Task: estimate the DFT-r2SCAN result for SnZnCuAgTe4 (space group I-4).
Answer: computed band gap 0.1 eV

Task: estimate the DFT-PBEsol result for a (210) slab of HoRuGa3 intermetallic (space group Pm-3m).
Answer: surface energy 1.7 J/m²